{"compound": "Hf2CN", "space_group": "P4/mmm, No. 123", "system": "(110) surface plane, 6.8 Å thick layer", "method": "PBEsol", "N(E) within ~0.2 eV of EF [states/eV per atom]": 0.261}
{"compound": "Au3In", "system": "thin (100)-oriented layer, about 7 Å thick, with cadmium in place of the outermost gold", "method": "PBE", "remark": "doubtful", "N(E) within ~0.2 eV of EF [states/eV per atom]": 0.260}
{"compound": "rock-salt LaTe", "space_group": "Fm-3m", "system": "(001) surface, 19.5 Å film", "method": "RPBE", "N(E) within ~0.2 eV of EF [states/eV per atom]": 0.652}
{"compound": "SnBi", "system": "thin (001)-oriented layer, about 10 Å thick, with zinc in place of the outermost tin", "method": "PBEsol", "remark": "doubtful", "N(E) within ~0.2 eV of EF [states/eV per atom]": 0.565}